Calculated properties

Sc2Ni3GaSi4 (Ibam) by r²SCAN => calculated electronic band gap 0.0 eV
LuPd2Sb (Fm-3m) by GGA-PBE => calculated electronic band gap 0.0 eV
pyrargyrite (Ag3SbS3) by HSE => calculated electronic band gap 1.6 eV; vs experiment: optical gap 1.93 eV (pyrargyrite, single crystal, 300 K, synthetic crystal, absorption edge)
LaB3C3 (Pm-3n) by r²SCAN => calculated electronic band gap 0.8 eV